{"compound": "Mg2Rh5AlB2", "space_group": "P4/mbm", "system": "electrons", "method": "r2SCAN + spin-orbit coupling", "remark": "The undoped crystal's own electrons and holes change the coefficient by 10 μV/K or more up to 10²¹ per cm³ at 300 K, up to 10²¹ at 600 K and up to 10²¹ at 900 K, and the second set's often at heavier doping and lower temperature too. Those values, of which some even have their sign reversed, hang on the overlap, and on giving electrons and holes the same relaxation time. r2SCAN can close a real gap", "Seebeck coefficient at room temperature and a carrier concentration of 1e+18 cm⁻³ [μV K⁻¹]": 8, "Seebeck coefficient at room temperature and a carrier concentration of 1e+19 cm⁻³ [μV K⁻¹]": 8, "Seebeck coefficient at room temperature and a carrier concentration of 1e+20 cm⁻³ [μV K⁻¹]": 8, "Seebeck coefficient at room temperature and a carrier concentration of 1e+21 cm⁻³ [μV K⁻¹]": 9}
{"compound": "Mg2Ir5AlB2", "space_group": "P4/mbm", "system": "electrons", "method": "r2SCAN + spin-orbit coupling", "remark": "The undoped crystal's own electrons and holes change the coefficient by 10 μV/K or more up to 10²¹ per cm³ at 300 K, up to 10²¹ at 600 K and up to 10²¹ at 900 K, and the second set's often at heavier doping and lower temperature too. Those values, of which some even have their sign reversed, hang on the overlap, and on giving electrons and holes the same relaxation time. r2SCAN can close a real gap", "Seebeck coefficient at room temperature and a carrier concentration of 1e+18 cm⁻³ [μV K⁻¹]": 6, "Seebeck coefficient at room temperature and a carrier concentration of 1e+19 cm⁻³ [μV K⁻¹]": 6, "Seebeck coefficient at room temperature and a carrier concentration of 1e+20 cm⁻³ [μV K⁻¹]": 6}
{"compound": "half-Heusler RhSbTi", "system": "electrons in the conduction band", "method": "HSE06 + spin-orbit coupling", "Seebeck coefficient at room temperature and a carrier concentration of 1e+18 cm⁻³ [μV K⁻¹]": -692, "Seebeck coefficient at room temperature and a carrier concentration of 1e+19 cm⁻³ [μV K⁻¹]": -494, "Seebeck coefficient at room temperature and a carrier concentration of 1e+20 cm⁻³ [μV K⁻¹]": -303, "Seebeck coefficient at room temperature and a carrier concentration of 1e+21 cm⁻³ [μV K⁻¹]": -141}
{"compound": "orthorhombic K2P3", "space_group": "Fmmm, No. 69", "system": "electrons in the conduction band", "method": "HSE06 + spin-orbit coupling", "Seebeck coefficient at room temperature and a carrier concentration of 1e+18 cm⁻³ [μV K⁻¹]": -453, "Seebeck coefficient at room temperature and a carrier concentration of 1e+19 cm⁻³ [μV K⁻¹]": -259, "Seebeck coefficient at room temperature and a carrier concentration of 1e+20 cm⁻³ [μV K⁻¹]": -99, "Seebeck coefficient at room temperature and a carrier concentration of 1e+21 cm⁻³ [μV K⁻¹]": -72}
{"compound": "tetragonal As2GeZn", "space_group": "P-4m2, No. 115", "system": "electrons in the conduction band", "method": "HSE06 + spin-orbit coupling", "Seebeck coefficient at room temperature and a carrier concentration of 1e+18 cm⁻³ [μV K⁻¹]": -238, "Seebeck coefficient at room temperature and a carrier concentration of 1e+19 cm⁻³ [μV K⁻¹]": -135, "Seebeck coefficient at room temperature and a carrier concentration of 1e+20 cm⁻³ [μV K⁻¹]": -40}
{"compound": "hexagonal As2NiZr2", "space_group": "P63/mmc, No. 194", "system": "mobile holes (h⁺)", "method": "r2SCAN + spin-orbit coupling", "remark": "The undoped crystal's own electrons and holes change the coefficient by 10 μV/K or more up to 10²¹ per cm³ at 300 K, up to 10²¹ at 600 K and up to 10²¹ at 900 K, and the second set's often at heavier doping and lower temperature too. Those values, of which some even have their sign reversed, hang on the overlap, and on giving electrons and holes the same relaxation time. r2SCAN can close a real gap. HSE06 gives these bands no gap", "Seebeck coefficient at room temperature and a carrier concentration of 1e+21 cm⁻³ [μV K⁻¹]": -4}
{"compound": "monoclinic Ag2CdS4Sn", "space_group": "Pm, No. 6", "system": "mobile holes (h⁺)", "method": "HSE06 + spin-orbit coupling", "Seebeck coefficient at room temperature and a carrier concentration of 1e+18 cm⁻³ [μV K⁻¹]": 495, "Seebeck coefficient at room temperature and a carrier concentration of 1e+19 cm⁻³ [μV K⁻¹]": 300, "Seebeck coefficient at room temperature and a carrier concentration of 1e+20 cm⁻³ [μV K⁻¹]": 130, "Seebeck coefficient at room temperature and a carrier concentration of 1e+21 cm⁻³ [μV K⁻¹]": 46}
{"compound": "monoclinic Ag5Ba2S6Y", "space_group": "C2/m, No. 12", "system": "electrons in the conduction band", "method": "HSE06 + spin-orbit coupling", "Seebeck coefficient at room temperature and a carrier concentration of 1e+21 cm⁻³ [μV K⁻¹]": -17}
{"compound": "Cs2UO2Cl4", "space_group": "C2/m", "system": "holes", "method": "HSE06 + spin-orbit coupling", "remark": "The holes are so heavy that they may hop rather than move in bands, which the calculation assumes", "Seebeck coefficient at room temperature and a carrier concentration of 1e+18 cm⁻³ [μV K⁻¹]": 750, "Seebeck coefficient at room temperature and a carrier concentration of 1e+19 cm⁻³ [μV K⁻¹]": 551, "Seebeck coefficient at room temperature and a carrier concentration of 1e+20 cm⁻³ [μV K⁻¹]": 352, "Seebeck coefficient at room temperature and a carrier concentration of 1e+21 cm⁻³ [μV K⁻¹]": 151}
{"compound": "monoclinic Se3Ta", "space_group": "P21/m, No. 11", "system": "electrons in the conduction band", "method": "HSE06 + spin-orbit coupling", "Seebeck coefficient at room temperature and a carrier concentration of 1e+21 cm⁻³ [μV K⁻¹]": -4}
{"compound": "orthorhombic NbNiTe5", "space_group": "Cmcm, No. 63", "system": "mobile holes (h⁺)", "method": "r2SCAN + spin-orbit coupling", "remark": "The undoped crystal's own electrons and holes change the coefficient by 10 μV/K or more up to 10²¹ per cm³ at 300 K, up to 10²¹ at 600 K and up to 10²¹ at 900 K, and the second set's often at heavier doping and lower temperature too. Those values, of which some even have their sign reversed, hang on the overlap, and on giving electrons and holes the same relaxation time. r2SCAN can close a real gap. HSE06 gives these bands no gap", "Seebeck coefficient at room temperature and a carrier concentration of 1e+18 cm⁻³ [μV K⁻¹]": -1, "Seebeck coefficient at room temperature and a carrier concentration of 1e+19 cm⁻³ [μV K⁻¹]": -1, "Seebeck coefficient at room temperature and a carrier concentration of 1e+21 cm⁻³ [μV K⁻¹]": -2}
{"compound": "hexagonal LuO3Sc", "space_group": "P63/mmc, No. 194", "system": "mobile holes (h⁺)", "method": "HSE06 + spin-orbit coupling", "Seebeck coefficient at room temperature and a carrier concentration of 1e+18 cm⁻³ [μV K⁻¹]": 615, "Seebeck coefficient at room temperature and a carrier concentration of 1e+19 cm⁻³ [μV K⁻¹]": 418, "Seebeck coefficient at room temperature and a carrier concentration of 1e+20 cm⁻³ [μV K⁻¹]": 231, "Seebeck coefficient at room temperature and a carrier concentration of 1e+21 cm⁻³ [μV K⁻¹]": 87}
{"compound": "monoclinic AuCuSe3Te", "space_group": "P21/m, No. 11", "system": "mobile holes (h⁺)", "method": "r2SCAN + spin-orbit coupling", "remark": "The undoped crystal's own electrons and holes change the coefficient by 10 μV/K or more up to 10¹⁹ per cm³ at 300 K, up to 10²⁰ at 600 K and up to 10²⁰ at 900 K, and the second set's often at heavier doping and lower temperature too. Those values, of which some even have their sign reversed, hang on the gap, and on giving electrons and holes the same relaxation time. r2SCAN usually makes a gap too narrow. HSE06 gives these bands a gap of 0.37 eV", "Seebeck coefficient at room temperature and a carrier concentration of 1e+21 cm⁻³ [μV K⁻¹]": 45}
{"compound": "tetragonal BeTe4Zn3", "space_group": "I-42m, No. 121", "system": "electrons in the conduction band", "method": "HSE06 + spin-orbit coupling", "Seebeck coefficient at room temperature and a carrier concentration of 1e+18 cm⁻³ [μV K⁻¹]": -466, "Seebeck coefficient at room temperature and a carrier concentration of 1e+19 cm⁻³ [μV K⁻¹]": -283, "Seebeck coefficient at room temperature and a carrier concentration of 1e+20 cm⁻³ [μV K⁻¹]": -145, "Seebeck coefficient at room temperature and a carrier concentration of 1e+21 cm⁻³ [μV K⁻¹]": -58}
{"compound": "β-C2O4Rb2", "system": "mobile holes (h⁺)", "method": "HSE06 + spin-orbit coupling", "remark": "The holes are so heavy that they may hop rather than move in bands, which the calculation assumes", "Seebeck coefficient at room temperature and a carrier concentration of 1e+18 cm⁻³ [μV K⁻¹]": 760, "Seebeck coefficient at room temperature and a carrier concentration of 1e+19 cm⁻³ [μV K⁻¹]": 562, "Seebeck coefficient at room temperature and a carrier concentration of 1e+20 cm⁻³ [μV K⁻¹]": 364, "Seebeck coefficient at room temperature and a carrier concentration of 1e+21 cm⁻³ [μV K⁻¹]": 172}
{"compound": "orthorhombic P2Zr", "space_group": "Pnma, No. 62", "system": "mobile holes (h⁺)", "method": "r2SCAN + spin-orbit coupling", "remark": "The undoped crystal's own electrons and holes change the coefficient by 10 μV/K or more up to 10²¹ per cm³ at 300 K, up to 10²¹ at 600 K and up to 10²¹ at 900 K, and the second set's often at heavier doping and lower temperature too. Those values, of which some even have their sign reversed, hang on the overlap, and on giving electrons and holes the same relaxation time. r2SCAN can close a real gap. HSE06 gives these bands no gap", "Seebeck coefficient at room temperature and a carrier concentration of 1e+18 cm⁻³ [μV K⁻¹]": -2, "Seebeck coefficient at room temperature and a carrier concentration of 1e+19 cm⁻³ [μV K⁻¹]": -2}
{"compound": "SrSnP", "space_group": "P4/nmm", "system": "holes", "method": "r2SCAN + spin-orbit coupling", "remark": "The undoped crystal's own electrons and holes change the coefficient by 10 μV/K or more up to 10²¹ per cm³ at 300 K, up to 10²¹ at 600 K and up to 10²¹ at 900 K, and the second set's often at heavier doping and lower temperature too. Those values, of which some even have their sign reversed, hang on the overlap, and on giving electrons and holes the same relaxation time. r2SCAN can close a real gap. HSE06 gives these bands no gap", "Seebeck coefficient at room temperature and a carrier concentration of 1e+18 cm⁻³ [μV K⁻¹]": -2, "Seebeck coefficient at room temperature and a carrier concentration of 1e+19 cm⁻³ [μV K⁻¹]": -2}
{"compound": "olivine-type GeLiO4Sc", "system": "electrons in the conduction band", "method": "HSE06 + spin-orbit coupling", "Seebeck coefficient at room temperature and a carrier concentration of 1e+21 cm⁻³ [μV K⁻¹]": -18}
{"compound": "Cs2NiF6", "space_group": "Fm-3m", "system": "holes", "method": "HSE06 + spin-orbit coupling", "remark": "The holes are so heavy that they may hop rather than move in bands, which the calculation assumes", "Seebeck coefficient at room temperature and a carrier concentration of 1e+18 cm⁻³ [μV K⁻¹]": 734, "Seebeck coefficient at room temperature and a carrier concentration of 1e+19 cm⁻³ [μV K⁻¹]": 536, "Seebeck coefficient at room temperature and a carrier concentration of 1e+20 cm⁻³ [μV K⁻¹]": 340, "Seebeck coefficient at room temperature and a carrier concentration of 1e+21 cm⁻³ [μV K⁻¹]": 160}
{"compound": "tetragonal O19Sc2Zr8", "space_group": "P-4m2, No. 115", "system": "mobile holes (h⁺)", "method": "r2SCAN + spin-orbit coupling", "remark": "The holes are so heavy that they may hop rather than move in bands, which the calculation assumes", "Seebeck coefficient at room temperature and a carrier concentration of 1e+21 cm⁻³ [μV K⁻¹]": 92}
{"compound": "orthorhombic Ba5Nb2O10", "space_group": "Cmc21, No. 36", "system": "electrons in the conduction band", "method": "HSE06 + spin-orbit coupling", "Seebeck coefficient at room temperature and a carrier concentration of 1e+18 cm⁻³ [μV K⁻¹]": -498, "Seebeck coefficient at room temperature and a carrier concentration of 1e+19 cm⁻³ [μV K⁻¹]": -303, "Seebeck coefficient at room temperature and a carrier concentration of 1e+20 cm⁻³ [μV K⁻¹]": -131, "Seebeck coefficient at room temperature and a carrier concentration of 1e+21 cm⁻³ [μV K⁻¹]": -42}
{"compound": "SrGeO4H2", "space_group": "I-42d", "system": "holes", "method": "HSE06 + spin-orbit coupling", "remark": "The holes are so heavy that they may hop rather than move in bands, which the calculation assumes", "Seebeck coefficient at room temperature and a carrier concentration of 1e+18 cm⁻³ [μV K⁻¹]": 783, "Seebeck coefficient at room temperature and a carrier concentration of 1e+19 cm⁻³ [μV K⁻¹]": 585, "Seebeck coefficient at room temperature and a carrier concentration of 1e+20 cm⁻³ [μV K⁻¹]": 387, "Seebeck coefficient at room temperature and a carrier concentration of 1e+21 cm⁻³ [μV K⁻¹]": 194}
{"compound": "monoclinic AuBaSe3", "space_group": "P21/m, No. 11", "system": "mobile holes (h⁺)", "method": "HSE06 + spin-orbit coupling", "Seebeck coefficient at room temperature and a carrier concentration of 1e+18 cm⁻³ [μV K⁻¹]": 0, "Seebeck coefficient at room temperature and a carrier concentration of 1e+19 cm⁻³ [μV K⁻¹]": 0, "Seebeck coefficient at room temperature and a carrier concentration of 1e+20 cm⁻³ [μV K⁻¹]": 0, "Seebeck coefficient at room temperature and a carrier concentration of 1e+21 cm⁻³ [μV K⁻¹]": -4}
{"compound": "monoclinic Nb2NiS4Se2", "space_group": "C2/m, No. 12", "system": "electrons in the conduction band", "method": "r2SCAN + spin-orbit coupling", "remark": "The undoped crystal's own electrons and holes change the coefficient by 10 μV/K or more up to 10²¹ per cm³ at 300 K, up to 10²¹ at 600 K and up to 10²¹ at 900 K, and the second set's often at heavier doping and lower temperature too. Those values hang on the overlap, and on giving electrons and holes the same relaxation time. r2SCAN can close a real gap. HSE06 gives these bands no gap", "Seebeck coefficient at room temperature and a carrier concentration of 1e+19 cm⁻³ [μV K⁻¹]": -4, "Seebeck coefficient at room temperature and a carrier concentration of 1e+21 cm⁻³ [μV K⁻¹]": -1}
{"compound": "tetragonal SiTeZr", "space_group": "P4/nmm, No. 129", "system": "electrons in the conduction band", "method": "r2SCAN + spin-orbit coupling", "remark": "The undoped crystal's own electrons and holes change the coefficient by 10 μV/K or more up to 10²¹ per cm³ at 300 K, up to 10²¹ at 600 K and up to 10²¹ at 900 K, and the second set's often at heavier doping and lower temperature too. Those values hang on the overlap, and on giving electrons and holes the same relaxation time. r2SCAN can close a real gap. HSE06 gives these bands no gap", "Seebeck coefficient at room temperature and a carrier concentration of 1e+18 cm⁻³ [μV K⁻¹]": -4, "Seebeck coefficient at room temperature and a carrier concentration of 1e+19 cm⁻³ [μV K⁻¹]": -4}
{"compound": "orthorhombic PtS5Ta", "space_group": "Cmcm, No. 63", "system": "mobile holes (h⁺)", "method": "r2SCAN + spin-orbit coupling", "remark": "The undoped crystal's own electrons and holes change the coefficient by 10 μV/K or more up to 10²⁰ per cm³ at 300 K, up to 10²¹ at 600 K and up to 10²¹ at 900 K, and the second set's often at heavier doping and lower temperature too. Those values hang on the overlap, and on giving electrons and holes the same relaxation time. r2SCAN can close a real gap. HSE06 gives these bands no gap", "Seebeck coefficient at room temperature and a carrier concentration of 1e+21 cm⁻³ [μV K⁻¹]": 8}
{"compound": "half-Heusler CoSnV", "system": "mobile holes (h⁺)", "method": "HSE06 + spin-orbit coupling", "Seebeck coefficient at room temperature and a carrier concentration of 1e+18 cm⁻³ [μV K⁻¹]": 736, "Seebeck coefficient at room temperature and a carrier concentration of 1e+19 cm⁻³ [μV K⁻¹]": 538, "Seebeck coefficient at room temperature and a carrier concentration of 1e+20 cm⁻³ [μV K⁻¹]": 342, "Seebeck coefficient at room temperature and a carrier concentration of 1e+21 cm⁻³ [μV K⁻¹]": 166}
{"compound": "Cs3Ta(O2)4", "space_group": "I-42m", "system": "electrons", "method": "HSE06 + spin-orbit coupling", "Seebeck coefficient at room temperature and a carrier concentration of 1e+18 cm⁻³ [μV K⁻¹]": -596, "Seebeck coefficient at room temperature and a carrier concentration of 1e+19 cm⁻³ [μV K⁻¹]": -398, "Seebeck coefficient at room temperature and a carrier concentration of 1e+20 cm⁻³ [μV K⁻¹]": -209, "Seebeck coefficient at room temperature and a carrier concentration of 1e+21 cm⁻³ [μV K⁻¹]": -72}
{"compound": "vacancy-ordered double perovskite Br6Cs2Pt", "system": "mobile holes (h⁺)", "method": "HSE06 + spin-orbit coupling", "Seebeck coefficient at room temperature and a carrier concentration of 1e+18 cm⁻³ [μV K⁻¹]": 639, "Seebeck coefficient at room temperature and a carrier concentration of 1e+19 cm⁻³ [μV K⁻¹]": 442, "Seebeck coefficient at room temperature and a carrier concentration of 1e+20 cm⁻³ [μV K⁻¹]": 255, "Seebeck coefficient at room temperature and a carrier concentration of 1e+21 cm⁻³ [μV K⁻¹]": 118}
{"compound": "trigonal LaO6ScTe", "space_group": "P-31c, No. 163", "system": "electrons in the conduction band", "method": "HSE06 + spin-orbit coupling", "Seebeck coefficient at room temperature and a carrier concentration of 1e+18 cm⁻³ [μV K⁻¹]": -479, "Seebeck coefficient at room temperature and a carrier concentration of 1e+19 cm⁻³ [μV K⁻¹]": -286, "Seebeck coefficient at room temperature and a carrier concentration of 1e+20 cm⁻³ [μV K⁻¹]": -142, "Seebeck coefficient at room temperature and a carrier concentration of 1e+21 cm⁻³ [μV K⁻¹]": -80}
{"compound": "ZrCuGeAs", "space_group": "P4/nmm", "system": "electrons", "method": "r2SCAN + spin-orbit coupling", "remark": "The undoped crystal's own electrons and holes change the coefficient by 10 μV/K or more up to 10²¹ per cm³ at 300 K, up to 10²¹ at 600 K and up to 10²¹ at 900 K, and the second set's often at heavier doping and lower temperature too. Those values hang on the overlap, and on giving electrons and holes the same relaxation time. r2SCAN can close a real gap", "Seebeck coefficient at room temperature and a carrier concentration of 1e+18 cm⁻³ [μV K⁻¹]": -8, "Seebeck coefficient at room temperature and a carrier concentration of 1e+19 cm⁻³ [μV K⁻¹]": -8, "Seebeck coefficient at room temperature and a carrier concentration of 1e+20 cm⁻³ [μV K⁻¹]": -8}
{"compound": "BaZnSn", "space_group": "P63/mmc", "system": "holes", "method": "r2SCAN + spin-orbit coupling", "remark": "The undoped crystal's own electrons and holes change the coefficient by 10 μV/K or more up to 10²⁰ per cm³ at 300 K, up to 10²⁰ at 600 K and up to 10²¹ at 900 K, and the second set's often at heavier doping and lower temperature too. Those values, of which some even have their sign reversed, hang on the overlap, and on giving electrons and holes the same relaxation time. r2SCAN can close a real gap", "Seebeck coefficient at room temperature and a carrier concentration of 1e+18 cm⁻³ [μV K⁻¹]": -6, "Seebeck coefficient at room temperature and a carrier concentration of 1e+20 cm⁻³ [μV K⁻¹]": -4}